Formula  Symmetry  System  Functional  Remark  Result
NbV2Sb  Ama2, No. 40  -  DFT-LDA  -  average DOS within approximately ±0.2 eV of the Fermi level 0.691 states/eV per atom
Al4RuY5  P4/mmm, No. 123  -  MS-PBEl  -  average DOS within approximately ±0.2 eV of the Fermi level 0.318 states/eV per atom
AlWMo  Fmm2, No. 42  cell parameters taken from TiWAl  vdW-DF  -  average DOS within approximately ±0.2 eV of the Fermi level 0.753 states/eV per atom
AgAuCaLa  F-43m, No. 216  cell parameters taken from SrCaAuAg  r2SCAN meta-GGA  -  average DOS within approximately ±0.2 eV of the Fermi level 0.735 states/eV per atom; average vF 4.680 10⁵ m/s; intraband plasma frequency ωp (isotropic average) 4.534 eV; directionally averaged resistivity–mean free path product 13.05 10⁻¹⁶ Ω m²
V3ZrCN3  Amm2, No. 38  -  DFT-LDA  -  average DOS within approximately ±0.2 eV of the Fermi level 0.465 states/eV per atom
AgBa4As  P2/m, No. 10  -  HSE06+D3(BJ)  -  average DOS within approximately ±0.2 eV of the Fermi level 0.729 states/eV per atom
Zn2Pd2SrBa  P-3m1, No. 164  -  r²SCAN+SOC  doubtful  average DOS within approximately ±0.2 eV of the Fermi level 0.466 states/eV per atom
VMo2C2  R-3m, No. 166  cell parameters taken from Ta2VC2  r²SCAN+D3(BJ)  -  average DOS within approximately ±0.2 eV of the Fermi level 0.674 states/eV per atom
ZnInMgSr  R3m, No. 160  -  AM05  -  average DOS within approximately ±0.2 eV of the Fermi level 0.562 states/eV per atom; average vF 5.117 10⁵ m/s
ordered Sn0.375Si0.125Ge0.5  Amm2, No. 38  -  LAK  -  average DOS within approximately ±0.2 eV of the Fermi level 0.029 states/eV per atom
Cr2Ta3  I4/mmm, No. 139  cell parameters taken from Ta3Mo2  HLE17  -  average DOS within approximately ±0.2 eV of the Fermi level 1.281 states/eV per atom
RuCuP  F-43m  -  optB88-vdW  -  average DOS within approximately ±0.2 eV of the Fermi level 0.525 states/eV per atom; average vF 5.903 10⁵ m/s
FeTi2Hf  Immm, No. 71  -  DFT (PBEsol)  -  average DOS within approximately ±0.2 eV of the Fermi level 1.038 states/eV per atom; average vF 2.416 10⁵ m/s; VRH shear modulus G 66.37 GPa; Hill Young's modulus EH 172.3 GPa; ν_VRH 0.298; longitudinal sound speed in the polycrystalline material 5.130 km s⁻¹
FeNiSi8  Cmmm  -  DFT-LDA  -  average DOS within approximately ±0.2 eV of the Fermi level 0.216 states/eV per atom
Ni2Nb  Cmcm, No. 63  under biaxial strain of +1.6% in the (001) plane  LAK  -  average DOS within approximately ±0.2 eV of the Fermi level 0.596 states/eV per atom
CoNiB2  Amm2  at 4 GPa  DFT-LDA  -  average DOS within approximately ±0.2 eV of the Fermi level 0.506 states/eV per atom; average vF 3.328 10⁵ m/s